[rVV10] Swarts reagent (#40): formation energy from the elements = -2.43 eV/atom; vs measured: formation enthalpy = -915.5 kJ/mol, or -2.372 eV/atom (orthorhombic, 298 K)
[PBE0] NaNO2 (Imm2): formation energy from the elements = -0.86 eV/atom; vs measured: formation enthalpy = -0.9294 eV/atom (298 K)
[rev-vdW-DF2] potassium metaborate (#167): formation energy from the elements = -2.42 eV/atom; vs measured: formation enthalpy = -994.96 kJ/mol, or -2.578 eV/atom (298 K)
[PET-OMat (a learned potential that was trained on PBE), at its own relaxed structure and not DFT's] caesium hydroxide (#36): formation energy from the elements = -1.28 eV/atom; vs measured: CsOH (Cmcm): formation enthalpy = -97.2 kcal/mol (298 K)
[MS2] FeB-type hafnium monosilicide: formation energy from the elements = -0.74 eV/atom; vs measured: formation enthalpy = -34 kcal/mol (298 K, listed as formation energy)
[PBE] YSAG (yttrium scandium aluminium garnet): formation energy from the elements = -3.39 eV/atom
[vdW-DF-cx] rutile tin(IV) oxide: formation energy from the elements = -1.76 eV/atom; vs measured: formation enthalpy = -138.8 kcal/mol (rutile)
[revPBE+D3] smithsonite (ZnCO3) (R-3c): formation energy from the elements = -1.35 eV/atom; vs measured: formation enthalpy = -812.78 kJ/mol, or -1.6848 eV/atom (smithsonite, 298 K)
[revPBE+D3] Eu3Fe5O12 (Ia-3d): formation energy from the elements = -1.92 eV/atom
[LDA] tetragonal BiOI (P4/nmm): formation energy from the elements = -1.13 eV/atom
[BEEF-vdW, with its ensemble's spread] osmium digermanide (#12): formation energy from the elements = -0.02 eV/atom
[LAK] indium trihydroxide (#148): formation energy from the elements = -1.45 eV/atom; vs measured: In(OH)3 (Im-3): formation enthalpy = -895 kJ/mol (298 K)
[PET-OMat (a learned potential that was trained on PBE), at its own relaxed structure and not DFT's] tetragonal caesium superoxide: formation energy from the elements = -0.87 eV/atom; vs measured: formation enthalpy = -297 kJ/mol (298 K)
[PBE] B1 rubidium chloride: formation energy from the elements = -1.99 eV/atom; vs measured: formation enthalpy = -435.4 kJ/mol (B1, 298.15 K)
[PBE+D3] MoO₇SeZn₂ (#4) (remark: D3 may have made this false): formation energy from the elements = -1.49 eV/atom
[vdW-DF3-opt2] GeS₃Sn (#14): formation energy from the elements = -0.43 eV/atom